Calculated properties

formula; space group; functional; remark; highest optical phonon frequency at Γ [cm^-1]
ordered In0.5Al0.5P0.25Sb0.75; P-4m2; DFT-PBEsol; without LO-TO splitting; 332
Sr2ReCdO6; Fm-3m; DFT-PBEsol; without LO-TO splitting; 852